W4Nb (P-1) was studied in r2SCAN+SOC, where its computed band gap equals 0.00 eV.
Within DD-RSH-CAM+SOC, Ba3SrC8 (C2) (shear strain of +1.8% between the [100] and [010] directions) is found to have a computed band gap of 4.84 eV.
HfMnAu4 (C2/m) was studied in HISS, where its computed band gap equals 0.00 eV.
NbZr3C4 (Pmmm) was studied in HSE06, where its computed band gap equals 0.00 eV.